First-principles data

Within HSE, CsOH·2H2O in Pca21 is found to have a computed band gap of 6.43 eV.

Within r²SCAN, cubic BaMg2 in Fd-3m is found to have a nearest neighbours (Mg–Mg) of 3.31 Å and a nearest neighbours (Ba–Mg) of 3.88 Å.

Ni2Pd3Au in P4/mmm was studied in r²SCAN, where its states at the Fermi level equals 0.99 per eV per atom.

tetragonal LaPd6Te2 in I4mm was studied in r²SCAN, where its interband ε2 (0.5 eV) equals 58, its interband ε2 (0.75 eV) equals 28, its interband ε2 (1 eV) equals 18, its interband ε2 (1.25 eV) equals 21, its interband ε2 (1.5 eV) equals 22 and its interband ε2 (2 eV) equals 15.

monoclinic Hf3Pd4Sb4 in Pm was studied in r²SCAN, where its resistivity times mean free path along worst axis equals 360 ×10⁻¹⁶ Ω m².

Within r²SCAN, Sn-119 Mossbauer data on D019 Fe3Sn in P63/mmc is found to have an isomer shift against CaSnO3 or SnO2 (Sn) of 1.51 mm/s, a quadrupole splitting (Sn) of 0.00 mm/s, a field gradient Vzz (Sn) of 0.03 ×10²¹ V/m² and a field gradient's asymmetry (Sn) of 0.00.

Within r²SCAN, monoclinic SrPdSn in C2/m is found to have a formation energy of -0.79 eV per atom.

tetragonal Ac3Cu2AmO8 in P4mm was studied in r²SCAN, where its sizes of spin moments (with spin-orbit coupling, Am) equals 4.90 μB and its net spin moment (with spin-orbit coupling) equals 5.28 μB per formula unit.